{"compound": "zinc-blende silicon carbide", "system": "-2% axial strain in the [001] direction", "experimental value": "unstrained SiC (3C, F-43m): hole mass = 0.45 m_e", "method": "GGA-PBEsol", "hole mass (harmonic mean over directions) [m_e]": 0.489, "energy relative to the unstrained cell [meV/atom]": 4.293, "uniaxial stress, positive in tension [GPa]": -6.085}
{"compound": "zinc-blende boron phosphide", "method": "r2SCAN+D4", "hole mass (harmonic mean over directions) [m_e]": 0.267}
{"compound": "Rb4Br3F", "space_group": "Pm-3m, #221", "method": "GGA-PBEsol", "remark": "doubtful", "hole mass (harmonic mean over directions) [m_e]": 6.025}
{"compound": "α-quartz silica", "experimental value": "Poisson's ratio = 0.078 (α-quartz, single crystal, 298 K, adiabatic, isotropic average from single-crystal data)", "method": "GGA-PBEsol", "remark": "doubtful", "hole mass (harmonic mean over directions) [m_e]": 3.265, "Poisson's ratio (Hill average)": 0.062}
{"compound": "rock-salt CaS", "space_group": "Fm-3m", "system": "+0.75% biaxial strain in the (001) plane", "method": "GLLB-SC", "hole mass (harmonic mean over directions) [m_e]": 0.601}
{"compound": "MgTe", "space_group": "F-43m", "method": "GGA-PBEsol", "hole mass (harmonic mean over directions) [m_e]": 0.403}
{"compound": "w-boron nitride", "system": "+1.6% biaxial strain in (11-20), no Poisson relaxation", "method": "mBJ", "hole mass (harmonic mean over directions) [m_e]": 0.709}
{"compound": "zinc-blende SiGe", "system": "-1% equibiaxial strain in (001)", "method": "GGA-PBE", "hole mass (harmonic mean over directions) [m_e]": 0.136, "energy relative to the unstrained cell [meV/atom]": 2.052, "mean in-plane stress, positive in tension [GPa]": -1.482}